First-principles data

r2SCAN+rVV10 predicts that hcp Ru (P63/mmc) has a density of states within about 0.2 eV of the Fermi level of 0.776 states/eV per atom and a mean Fermi velocity of 6.742 10⁵ m/s.
DFT-PBEsol predicts that Sc4Si2N (I4/mmm) has a density of states within about 0.2 eV of the Fermi level of 0.850 states/eV per atom.